First-principles data

r2SCAN+U+rVV10 predicts that CoSiF₆·6H₂O (P-1, no. 2) has a shortest H–O distance of 0.97 Å, a shortest Si–F distance of 1.69 Å and a shortest Co–O distance of 2.08 Å.

r2SCAN gives Au₉AgMn₂ (P4/mmm, no. 123) a shortest Mn–Au distance of 2.86 Å, a closest Au–Au contact distance of 2.88 Å and a shortest Ag–Au distance of 2.90 Å.

r2SCAN gives Pt₃AgO₆ (Cmmm, no. 65) a shortest Pt–O distance of 1.99 Å and a shortest Ag–O distance of 2.31 Å.

r2SCAN predicts that AlCaPO (Pmc2₁, no. 26) has a shortest Al–O distance of 1.81 Å, a shortest Al–P distance of 2.35 Å and a shortest Ca–O distance of 2.37 Å.